Pt(111), with a quarter layer of O in fcc hollows (2×2), Ru atom (in C8H10O2Ru; bonded to 6 C, and to O of the surface) of the adsorbed product of the step Ru(dmbd)(CO)3 → Ru(dmbd)(CO)2* + CO* (dmbd = 2,3-dimethylbutadiene), coverage 0.94 per nm² by r²SCAN ΔSCF on r²SCAN+rVV10 geometries (remark: its lab check passed, but had no case like this; the program warned about the relaxation's electronic state; its calibration, in a metal, may not carry over; the product may have lower forms; less sure for a transition metal in a compound) => Ru 3d5/2 core-level binding energy relative to EF (calibrated against one experimental peak) 280.55 eV